First-principles data

formula & system & method & remark & result \\
\hline
Si0.5Ge0.5(100), with OH on each dimer's Si and H on its Ge, on alternate sides of the row & butanethiol adsorbed, 1.22 nm² cell & transition-state theory on ωB97M-V//r²SCAN+rVV10 & not checked against measurements; one random arrangement of the alloy & Arrhenius activation energy of molecular desorption (250 °C) 0.55 eV; log10 of the rate constant of molecular desorption in s⁻¹ (150 °C) 10.6; log10 of the rate constant of molecular desorption in s⁻¹ (250 °C) 11.9; log10 of the rate constant of molecular desorption in s⁻¹ (350 °C) 12.8 \\
amorphous SiO2 with 4.1 OH/nm² & acetic acid adsorbed, 1.45 nm² cell & transition-state theory on rev-vdW-DF2//r²SCAN+rVV10 & not checked against measurements; one patch of a glass that a learned potential made; the slab has a lower form & Arrhenius activation energy of molecular desorption (250 °C) 0.94 eV; log10 of the rate constant of molecular desorption in s⁻¹ (150 °C) 6.5; log10 of the rate constant of molecular desorption in s⁻¹ (250 °C) 8.7; log10 of the rate constant of molecular desorption in s⁻¹ (350 °C) 10.1; log10 of the rate constant of molecular desorption in s⁻¹ (450 °C) 11.2 \\
OH-covered wurtzite CoO(0001) (5.7 bridging OH/nm²) as a model for the native oxide on Co & HfCl4 adsorbed on a full inhibitor layer of butanethiol (bound by BuSH + OH* → C4H9S* + H2O; 5.7 per nm²), less one molecule per cell,, 1.40 nm² cell & transition-state theory on rev-vdW-DF2//r²SCAN+rVV10 & not checked against measurements; this method nearly closes the oxide's gap; with estimated vibrations & Arrhenius activation energy of molecular desorption (250 °C) 0.49 eV; log10 of the rate constant of molecular desorption in s⁻¹ (150 °C) 10.9; log10 of the rate constant of molecular desorption in s⁻¹ (250 °C) 12.1; log10 of the rate constant of molecular desorption in s⁻¹ (350 °C) 12.8 \\
clean Ru(0001) surface & (2,4-dimethylpentadienyl)(ethylcyclopentadienyl)ruthenium adsorbed on a full inhibitor layer of aniline (bound by aniline → C6H6N* + ½ H2; 1.9 per nm²), less one molecule per cell,, 1.57 nm² cell & transition-state theory on optB88-vdW//r²SCAN+rVV10 & not checked against measurements; with estimated vibrations & Arrhenius activation energy of molecular desorption (250 °C) 1.26 eV; log10 of the rate constant of molecular desorption in s⁻¹ (150 °C) 3.0; log10 of the rate constant of molecular desorption in s⁻¹ (250 °C) 5.9; log10 of the rate constant of molecular desorption in s⁻¹ (350 °C) 7.8 \\
amorphous TiO2 with 4.1 OH/nm² & tricarbonyl(trimethylenemethane)ruthenium adsorbed, 1.46 nm² cell & transition-state theory on ωB97M-V//r²SCAN+rVV10 & not checked against measurements; one patch of a glass that a learned potential made & Arrhenius activation energy of molecular desorption (250 °C) 0.76 eV; log10 of the rate constant of molecular desorption in s⁻¹ (150 °C) 8.1; log10 of the rate constant of molecular desorption in s⁻¹ (250 °C) 9.9; log10 of the rate constant of molecular desorption in s⁻¹ (350 °C) 11.0; log10 of the rate constant of molecular desorption in s⁻¹ (450 °C) 11.8 \\
clean Pt(111) surface & HfCl4 adsorbed on a full inhibitor layer of bis(dimethylamino)dimethylsilane (bound by SiMe2(NMe2)2 → SiC6H17N2* + ½ H2; 1.2 per nm²), less one molecule per cell,, 1.67 nm² cell & transition-state theory on optB88-vdW//r²SCAN+rVV10 & not checked against measurements; a better pose may have been missed; with estimated vibrations & Arrhenius activation energy of molecular desorption (250 °C) 2.02 eV; log10 of the rate constant of molecular desorption in s⁻¹ (150 °C) -6.9; log10 of the rate constant of molecular desorption in s⁻¹ (250 °C) -2.3; log10 of the rate constant of molecular desorption in s⁻¹ (350 °C) 0.8 \\
amorphous Al2O3 with 7.2 OH/nm² & H2O adsorbed on a full inhibitor layer of butylphosphonic acid (bound by BuPO3H2 + OH* → PC4H10O3* + H2O; 5.4 per nm²), 1.11 nm² cell & transition-state theory on HSE06-D3(BJ)//r²SCAN+rVV10 & r2SCAN+rVV10 missed its lab check on layers' densities and losses; one patch of a glass that a learned potential made; the reference surface relaxed to a lower form; the slab has a lower form & Arrhenius activation energy of molecular desorption (250 °C) 0.29 eV; log10 of the rate constant of molecular desorption in s⁻¹ (150 °C) 12.3; log10 of the rate constant of molecular desorption in s⁻¹ (250 °C) 13.0 \\
model native oxide of Cu: Cu2O(100), bridging OH coverage 5.6 per nm² & butanal adsorbed, 1.43 nm² cell & transition-state theory on HSE06-D3(BJ)//r²SCAN+rVV10 & not checked against measurements & Arrhenius activation energy of molecular desorption (250 °C) 0.64 eV; log10 of the rate constant of molecular desorption in s⁻¹ (150 °C) 9.1; log10 of the rate constant of molecular desorption in s⁻¹ (250 °C) 10.6; log10 of the rate constant of molecular desorption in s⁻¹ (350 °C) 11.6; log10 of the rate constant of molecular desorption in s⁻¹ (450 °C) 12.3 \\
clean Cu(111) surface & dichlorobis(cyclopentadienyl)hafnium adsorbed on a full inhibitor layer of butanethiol (bound by BuSH → C4H9S* + ½ H2; 6.1 per nm²), less one molecule per cell,, 1.48 nm² cell & transition-state theory on optB88-vdW//r²SCAN+rVV10 & not checked against measurements; with estimated vibrations & Arrhenius activation energy of molecular desorption (250 °C) 0.72 eV; log10 of the rate constant of molecular desorption in s⁻¹ (150 °C) 9.0; log10 of the rate constant of molecular desorption in s⁻¹ (250 °C) 10.7; log10 of the rate constant of molecular desorption in s⁻¹ (350 °C) 11.8 \\
clean (100)-oriented TiN surface & tetrakis(ethylmethylamido)hafnium adsorbed, 1.16 nm² cell & transition-state theory on rev-vdW-DF2//r²SCAN+rVV10 & not checked against measurements; crowded by its periodic images & Arrhenius activation energy of molecular desorption (250 °C) 2.22 eV; log10 of the rate constant of molecular desorption in s⁻¹ (150 °C) -1.8; log10 of the rate constant of molecular desorption in s⁻¹ (250 °C) 3.3; log10 of the rate constant of molecular desorption in s⁻¹ (350 °C) 6.7; log10 of the rate constant of molecular desorption in s⁻¹ (450 °C) 9.1 \\
amorphous HfO2 with 6.7 OH/nm² & bis(ethylcyclopentadienyl)ruthenium adsorbed on a full inhibitor layer of bis(dimethylamino)dimethylsilane (bound by SiMe2(NMe2)2 + H* → SiC4H12N* + C2H7N; 1.7 per nm²), 1.19 nm² cell & transition-state theory on ωB97M-V//r²SCAN+rVV10 & not checked against measurements; one patch of a glass that a learned potential made; with estimated vibrations & Arrhenius activation energy of molecular desorption (250 °C) 0.82 eV; log10 of the rate constant of molecular desorption in s⁻¹ (150 °C) 8.5; log10 of the rate constant of molecular desorption in s⁻¹ (250 °C) 10.4; log10 of the rate constant of molecular desorption in s⁻¹ (350 °C) 11.6 \\
non-crystalline Si3N4 with 4.3 surface NH2 and 4.3 surface NH per square nanometer & tetrakis(dimethylamido)titanium adsorbed on a full inhibitor layer of acetic acid (bound by AcOH + NH2* → C2H3O2* + NH3; 4.3 per nm²), 1.16 nm² cell & transition-state theory on r²SCAN+rVV10 & not checked against measurements; one patch of a glass that a learned potential made; the slab has a lower form; with estimated vibrations & Arrhenius activation energy of molecular desorption (250 °C) 0.76 eV; log10 of the prefactor of molecular desorption in s⁻¹ (250 °C) 18.8; log10 of the rate constant of molecular desorption in s⁻¹ (150 °C) 9.8; log10 of the rate constant of molecular desorption in s⁻¹ (250 °C) 11.5; log10 of the rate constant of molecular desorption in s⁻¹ (350 °C) 12.7 \\
W native oxide, modeled as a-WO3 with 4.1 OH/nm² & MoO2Cl2 adsorbed, 1.46 nm² cell & transition-state theory on ωB97M-V//r²SCAN+rVV10 & not checked against measurements; one patch of a glass that a learned potential made & Arrhenius activation energy of molecular desorption (250 °C) 0.72 eV; log10 of the rate constant of molecular desorption in s⁻¹ (150 °C) 8.4; log10 of the rate constant of molecular desorption in s⁻¹ (250 °C) 10.0; log10 of the rate constant of molecular desorption in s⁻¹ (350 °C) 11.1; log10 of the rate constant of molecular desorption in s⁻¹ (450 °C) 11.9 \\
bare Si(100), with buckled dimers (p(2×2)) & (tert-butyl)phosphine adsorbed, 1.18 nm² cell & transition-state theory on HSE06-D3(BJ)//r²SCAN+rVV10 & not checked against measurements & Arrhenius activation energy of molecular desorption (250 °C) 1.87 eV; log10 of the rate constant of molecular desorption in s⁻¹ (150 °C) -5.1; log10 of the rate constant of molecular desorption in s⁻¹ (250 °C) -0.8; log10 of the rate constant of molecular desorption in s⁻¹ (350 °C) 2.1; log10 of the rate constant of molecular desorption in s⁻¹ (450 °C) 4.2 \\
clean Co(0001) surface & tricarbonyl(trimethylenemethane)ruthenium adsorbed on a full inhibitor layer of aniline (bound by aniline → C6H6N* + ½ H2; 2.0 per nm²), less one molecule per cell,, 1.47 nm² cell & transition-state theory on optB88-vdW//r²SCAN+rVV10 & not checked against measurements; with estimated vibrations & Arrhenius activation energy of molecular desorption (250 °C) 0.66 eV; log10 of the rate constant of molecular desorption in s⁻¹ (150 °C) 10.3; log10 of the rate constant of molecular desorption in s⁻¹ (250 °C) 11.9; log10 of the rate constant of molecular desorption in s⁻¹ (350 °C) 12.9 \\
amorphous InGaZnO4 with 6.9 OH/nm² & aniline adsorbed, 1.16 nm² cell & transition-state theory on HSE06-D3(BJ)//r²SCAN+rVV10 & not checked against measurements; one patch of a glass that a learned potential made; the slab has a lower form & Arrhenius activation energy of molecular desorption (250 °C) 1.07 eV; log10 of the rate constant of molecular desorption in s⁻¹ (150 °C) 5.6; log10 of the rate constant of molecular desorption in s⁻¹ (250 °C) 8.1; log10 of the rate constant of molecular desorption in s⁻¹ (350 °C) 9.7; log10 of the rate constant of molecular desorption in s⁻¹ (450 °C) 10.9 \\
clean W(110) surface & tetrakis(dimethylamido)hafnium adsorbed on a full inhibitor layer of butanethiol (bound by BuSH → C4H9* + S* + ½ H2; 2.7 per nm²), 1.48 nm² cell & transition-state theory on rev-vdW-DF2//r²SCAN+rVV10 & not checked against measurements; with estimated vibrations & Arrhenius activation energy of molecular desorption (250 °C) 0.66 eV; log10 of the rate constant of molecular desorption in s⁻¹ (150 °C) 11.2; log10 of the rate constant of molecular desorption in s⁻¹ (250 °C) 12.7 \\
amorphous Ta2O5 with 4.7 OH/nm² & H2 adsorbed on a full inhibitor layer of butylphosphonic acid (bound by BuPO3H2 + OH* → PC4H10O3* + H2O; 4.7 per nm²), 1.27 nm² cell & transition-state theory on optB88-vdW//r²SCAN+rVV10 & r2SCAN+rVV10 missed its lab check on layers' densities and losses; one patch of a glass that a learned potential made; the reference surface relaxed to a lower form; the slab has a lower form & Arrhenius activation energy of molecular desorption (250 °C) 0.11 eV; log10 of the rate constant of molecular desorption in s⁻¹ (150 °C) 12.1; log10 of the rate constant of molecular desorption in s⁻¹ (250 °C) 12.4; log10 of the rate constant of molecular desorption in s⁻¹ (350 °C) 12.5; log10 of the rate constant of molecular desorption in s⁻¹ (450 °C) 12.6 \\
Mo native oxide, modeled as a-MoO3 with 4.1 OH/nm² & butanal adsorbed, 1.46 nm² cell & transition-state theory on HSE06-D3(BJ)//r²SCAN+rVV10 & not checked against measurements; one patch of a glass that a learned potential made & Arrhenius activation energy of molecular desorption (250 °C) 0.80 eV; log10 of the rate constant of molecular desorption in s⁻¹ (150 °C) 8.0; log10 of the rate constant of molecular desorption in s⁻¹ (250 °C) 9.8; log10 of the rate constant of molecular desorption in s⁻¹ (350 °C) 11.0; log10 of the rate constant of molecular desorption in s⁻¹ (450 °C) 11.9 \\
hydroxylated m-ZrO2(-111) with 4.5 bridging OH/nm² & MoCl5 adsorbed on a full inhibitor layer of acetylacetone (enol) (bound by Hacac + OH* → C5H7O2* + H2O; 3.0 per nm²), 1.33 nm² cell & transition-state theory on optB88-vdW//r²SCAN+rVV10 & not checked against measurements; the adsorbed precursor is ionized, so this holds only at about one per cell; with estimated vibrations & Arrhenius activation energy of molecular desorption (400 °C) 0.64 eV; log10 of the rate constant of molecular desorption in s⁻¹ (250 °C) 10.3; log10 of the rate constant of molecular desorption in s⁻¹ (400 °C) 11.7; log10 of the rate constant of molecular desorption in s⁻¹ (550 °C) 12.6 \\